DFT results

Within r2SCAN+rVV10//rev-vdW-DF2, the bond-breaking step CH$_3$CH$_2$I* → CH$_3$CHI* + hydrogen adatom on iridium (111) with a preadsorbed CO density of 7.8 nm⁻² (surface cell area 1.03 nm²) (remark: the same calculation in rev-vdW-DF2 missed its lab check on clean surfaces' barriers; the barrier may be too high, as the path starts above the reactants' lowest state; the layer rearranges into a higher form than its reference, and a lower one may exist) is found to have an E$_{TS}$ relative to the gas-phase reactant of 0.44 eV and a difference in gas-referenced transition-state energy between the covered and clean surfaces (covered − clean) of 1.08 eV.
Cr on Ge's site in rutile GeO2 (P42/mnm) (net spin 2 μB at charge 0 and 3 μB at charge -1) was studied in HISS (remark: such values missed their lab check), where its luminescence band width at 0 K for capture of an electron by the defect with charge 0 equals 0.67 eV.
the gas-phase dissociation Cu(acac)(NMe3)⁺ → Cu(acac)⁺ + NMe3 (acac: acetylacetonato) was studied in ωB97M-V//ωB97X-D3(BJ) (remark: not checked against measurements; the double hybrid and the other functionals disagree), where its D(0 K) equals 2.65 eV.
The etch step (*O)3SiF + HCl(g) → (*O)2SiClF + *OH (HCl breaking the Si-O back bond) on NH$_2$-terminated α-cristobalite SiO$_2$(101) at 4.9 NH$_2$ nm⁻² (1.63 nm² surface cell) was studied in r2SCAN+rVV10 (remark: the surface is metastable, as it has a lower form), where its change in surface-normal dipole per cell with products adsorbed vs. the pre-reaction surface (outward positive) equals -0.29 e Å.